Computed values

Task: estimate the rVV10 result for a slab cut parallel to the (110) plane of CaLaCd2 (approximately 11 Å thick, with Y on the outermost Ca sites).
Answer: work function Φ 3.63 eV

Task: estimate the GGA-PBEsol result for the (11-20) surface of hexagonal Cr3Te2Se [P-6m2] (slab thickness = 5.7 Å).
Answer: work function Φ 4.25 eV

Q: What does r²SCAN+rVV10 give for a sheet of WHfSe4 [Cm] (2 layers)?
A: The work function Φ is 5.83 eV.

Q: What does GGA-PBE give for the (001) surface of orthorhombic TiCoSi [Pnma] (slab thickness = 10.4 Å)?
A: The work function Φ is 3.74 eV.

Q: What does rev-vdW-DF2 give for a two-dimensional crystal of rhombohedral ScSbSeTe2 [R3m] (layer count 3) (remark: doubtful)?
A: The work function Φ is 5.79 eV.

Task: estimate the GGA-PBEsol result for a slab cut parallel to the (110) plane of NiAl (≈14-Å-thick layer).
Answer: work function Φ 4.84 eV

Task: estimate the PBE+D3 result for the (100) surface of epsilon-Cu3Sn [Pmmn] (8.4 Å film).
Answer: work function Φ 4.60 eV

Q: What does optB86b-vdW give for the (110) surface of B2 RhAl [Pm-3m] (17.0 Å film)?
A: The work function Φ is 5.08 eV.